DFT results

## subsurface N_i in Rh(110), most stable subsurface site within 2.15 Å of the surface, 1.6 N per nm²
rev-vdW-DF2 results
vibrational frequency of N in the fixed host (lowest of three modes): 339 cm⁻¹
vibrational frequency of N in the fixed host (middle of three modes): 538 cm⁻¹
vibrational frequency of N in the fixed host (highest of three modes): 753 cm⁻¹